[scalar-relativistic Hartree-Fock] free pair of neutral nitrogen and xenon atoms, lowest electronic state found, relative to the separate atoms (remark: not checked against measurements): interaction energy (0.5 Å apart) = 798.0 eV, interaction energy (0.6 Å apart) = 459.6 eV, interaction energy (0.7 Å apart) = 282.1 eV, interaction energy (0.8 Å apart) = 182.3 eV, interaction energy (0.9 Å apart) = 120.8 eV, interaction energy (1 Å apart) = 78.60 eV